First-principles data

an N vacancy near the interface of amorphous Al2O3 on amorphous Si3N4 (5.2 Å into the amorphous Si3N4 from interface 2, at a site bonded to 3 Si) was studied in hybrid DFT (HSE06) (remark: one site in one model; a metastable level; this method missed its lab check), where its defect level (+2/+1) above EV of a-Si3N4 equals 0.27 eV, its trap depth below the conduction band of amorphous Si3N4, +2/+1 transition equals 4.17 eV, its defect level (+2/+1) above EV of a-Al2O3 equals 2.39 eV, its trap depth below the conduction band of amorphous Al2O3, +2/+1 transition equals 3.04 eV, its defect level (+1/0) above EV of a-Si3N4 equals 2.50 eV and its trap depth below the conduction band of amorphous Si3N4, +1/0 transition equals 1.94 eV.
Within DFT (r2SCAN), an In atom (bonded to 5 O; 3.99 Å from the defect) at an O vacancy (charge 0; the missing O was bonded to 2 Ga and 1 Zn; nearest metals Ga at 1.5 Å, Zn at 1.8 Å, In at 2.5 Å, Ga at 3.0 Å and Zn at 3.2 Å) in amorphous phase of In-Ga-Zn-O with 2:3:1 cation stoichiometry (remark: such values missed their lab check, which had only other elements; a learned potential made the glass) is found to have a C_Q(¹¹⁵In) of -355 MHz and an electric-field-gradient (EFG) asymmetry η of 0.89.
the reaction Ru(PhEt)(chd)(g) + 1/2 O2(g) → Ru(s) + PhEt(g) + C6H6(g) + H2O(g) (PhEt: ethylbenzene, chd: 1,3-cyclohexadiene) was studied in CCSD(T) with measured sublimation enthalpies, where its 298 K reaction enthalpy equals -3.26 eV.
Within HSE06 on r2SCAN geometries, an O atom (neighbours In at 2.08 Å (which has 5 O), In at 2.16 Å (5 O), In at 2.34 Å (6 O); 2.19 Å from the defect) at an O vacancy holding two H (charge 0; as two H on metals; the missing O was bonded to 2 In, 1 Ga and 1 Zn; nearest metals Zn at 1.7 Å, Ga at 2.0 Å, In at 2.8 Å, In at 2.8 Å and In at 3.2 Å) in amorphous phase of In-Ga-Zn-O with 3:2:1 cation stoichiometry (remark: such values missed their lab check; a learned potential made the glass; includes a lasting rearrangement of the glass) is found to have an electric quadrupole coupling constant C_Q of the O-17 nucleus of 4.74 MHz and an electric-field-gradient (EFG) asymmetry η of 0.89.
gaseous Sn(SiH3)3 (name: tris(silyl)tin) was studied in G0W0@ωB97X-D3(BJ)//ωB97X-D3(BJ) (remark: not checked against measurements), where its binding energy of the occupied level numbered 1 from the HOMO, degenerate sets counted once equals 7.6 eV, its binding energy of the occupied level numbered 2 from the HOMO, degenerate sets counted once equals 9.6 eV, its binding energy of the occupied level numbered 3 from the HOMO, degenerate sets counted once equals 9.8 eV, its binding energy of the occupied level numbered 4 from the HOMO, degenerate sets counted once equals 12.6 eV, its binding energy of the occupied level numbered 5 from the HOMO, degenerate sets counted once equals 12.8 eV and its binding energy of the occupied level numbered 6 from the HOMO, degenerate sets counted once equals 14.1 eV.
Within r2SCAN+rVV10, Mo on 1L 1T-HfSe2 (one adsorbed atom) (remark: this method missed its lab check on barriers; assumes that the spin changes freely along the path) is found to have a lowest hopping diffusion barrier of 1.165 eV.
Within ωB97M-V//ωB97X-D3(BJ), the bimolecular gas-phase O-transfer step from NiCl2 + N2O to NiOCl2 + N2 (remark: this method missed its lab check on transition metals' reaction enthalpies) is found to have an enthalpy of reaction at 298 K of 85.1 kJ/mol, a ΔG_rxn (100 °C, 1 bar) of 74.7 kJ/mol, a ΔG_rxn (200 °C, 1 bar) of 71.7 kJ/mol, a ΔG_rxn (300 °C, 1 bar) of 68.5 kJ/mol and a ΔG_rxn (400 °C, 1 bar) of 65.4 kJ/mol.
Within r2SCAN molecular dynamics, one impact of a neutral 50 eV Ar atom on clean (100) surface of silicon with buckled dimers in a p(2×2) arrangement (impact at θi = 30°, aimed 0.69 Å off the topmost Si and 1.27 Å off Si lying 1.4 Å below the top, slab held at 0 K, depths counted downward from the highest host atom, negative above it) (remark: one trajectory, not a mean) is found to have a distance from the impinging particle to its closest neighbor after 24.8 fs of simulation time of 1.83 angstrom, a distance from the impinging particle to its closest neighbor after 32.3 fs of simulation time of 2.31 angstrom, a distance from the impinging particle to its closest neighbor after 94.3 fs of simulation time of 2.32 angstrom, a distance from the impinging particle to its closest neighbor after 229.3 fs of simulation time of 2.86 angstrom, a distance from the impinging particle to its closest neighbor after 376.3 fs of simulation time of 2.79 angstrom and a distance from the impinging particle to its closest neighbor after 520.3 fs of simulation time of 3.93 angstrom.
polar orthorhombic (Pca21) HfO2 with Y on 6.25% of the cation sites and compensating vacancies on 1.56% of the O sites (clamped to the polar phase's (001) plane at +3% biaxial strain, in its own lowest orientation, one quasi-random Hf30Y2O63 cell) was studied in r2SCAN+rVV10 (remark: not checked against measurements), where its shortest edge length of the pseudo-cubic unit cell equals 4.948 angstrom, its intermediate axis length of the pseudocubic unit cell equals 5.185 angstrom and its longest pseudocubic lattice parameter equals 5.402 angstrom.
Within r2SCAN+rVV10 with PBEsol's Born charges and ε∞, anatase-type TiO2 with Ti-site co-doping by 1 In and 1 Sb per 16 formula units (most stable of the configurations tested, unstressed P1 structure, axes as in ideal anatase with a ≤ b, single-domain constant-strain values at 0 K) (remark: this method missed its lab check; functionals disagree on whether it's polar; the cell is polar, so this may be a frozen ferroelectric's response) is found to have a smallest principal value of the zero-frequency dielectric tensor of 24.3, an intermediate principal static dielectric constant of 55.2 and a static dielectric constant εs (largest principal component) of 81.4.
Within r2SCAN+rVV10, tetragonal (P42/nmc) HfO2 with Be on 3.12% of the cation sites and compensating vacancies on 1.56% of the O sites (clamped to the polar phase's (111) plane at 0% biaxial strain, in its own lowest orientation, one quasi-random Hf31BeO63 cell) (remark: the tetragonal cell is distorted, and is tetragonal only on average) is found to have an in-plane film stress, averaged over the two in-plane directions (tensile > 0) of 1.3 GPa.
Within DFT (PBEsol), the band of the antisymmetric C-H stretch of CH2 bonded to C and three Mo (one mode per cell) at the reacting site before the step Et* → CH2=CH2* + H* (earlier: Et is adsorbed alone) on bare Mo(110) (1.1 nm² cell) (remark: not checked against measurements) is found to have an IR band intensity per simulation cell (electric field along the surface normal) of 0.0 km/mol.
Within PBEsol on rescaled r2SCAN geometries, a free-standing 1.19 nm thick (001) film of Mo2N (I41/amd) (18 atomic layers, 300 K, current along the more conductive in-plane <100> axis) (remark: not checked against measurements) is found to have a ballistic conductance per unit width of 10.6 G₀/nm, a ballistic electrical conductance divided by cross-section area of 0.698 ×10¹⁵ S/m², a (G_bal/A)/(G_bal/A)_bulk of 0.731 and a (σ/τ)/(σ/τ)_bulk at equal constant τ of 0.756.
Within PBEsol on HSE06 geometries, C on O's site next to Ca on Al's site in α-Al2O3 (R-3c) (charge 0, spin 1/2, about C1 symmetry, nucleus: Al with 5 O at 1.85 to 1.99 Å and 1 C at 2.14 Å, 2.14 Å from the atom with the most spin) (remark: this charge is never the stable one) is found to have a ²⁷Al quadrupolar coupling constant of -3.09 MHz and a Voronoi atomic spin population ρ of 0.049 electrons.
Within DFT (r2SCAN), an O vacancy near the SiO2/Si0.5Ge0.5(001) interface, with Si0.5Ge0.5 strained to Si (at a depth of 4.2 Å in amorphous SiO2 from interface 1, 2-fold coordinated by Si) (remark: one site in one model; shallow levels aren't counted) is found to have an equilibrium defect charge state across the full band gap of Si0.5Ge0.5 of 0.00 e.
Within r2SCAN+rVV10//rev-vdW-DF2, the bond-breaking step that turns adsorbed CHCH2NH2 into adsorbed CCH2NH2 plus hydrogen adatom on Co/Si-terminated CoSi2(110) (remark: the same calculation in rev-vdW-DF2 missed its lab check; a much lower path may exist) is found to have an activation energy (Ea) relative to the adsorbed reactant state of 1.51 eV.